DFT results

Crystal; Case; Functional; Remark; Result
free-standing (110) slab of tetragonal (P42/nmc) HfO2 with 6 cation layers; indexed on a 3.6 × 3.6 × 5.2 Å cell, with 1 HF taken up on each face per 26 Å² cell; one-shot HSE06 on r2SCAN+rVV10 orbitals and geometries; "not checked against measurements; it may have no barrier to the lower form; the bare film was held to its symmetry; only metastable"; adsorption energy per HF relative to the bare film (negative if favorable) -2.209 eV
Pca2_1 ZrO2 (001) slab in vacuum (6 cation layers); polar axis c, 1×2 cell, with 3 × (OH⁻ added on the positive face and H⁺ added on the negative face) per 53 Å² cell; one-shot HSE06 on r2SCAN+rVV10 orbitals and geometries; "not checked against measurements; includes the effect of the field from its faces' net charge; rough, as the bare film leaves this phase"; ΔE_rxn per pair of charges added to the faces (clean-slab reference, H2O consumed, exothermic if negative) -1.575 eV
free-standing (112) slab of tetragonal (P42/nmc) Hf0.5Zr0.5O2 with 8 cation layers; indexed on a 3.6 × 3.6 × 5.2 Å cell, Hf and Zr in alternate planes, with 3 HCl taken up on each face per 37 Å² cell; one-shot HSE06 on r2SCAN+rVV10 orbitals and geometries; "not checked against measurements; it may have no barrier to the lower form; rough, as the bare film leaves this phase; only metastable"; adsorption energy per HCl relative to the bare film (negative if favorable) -1.155 eV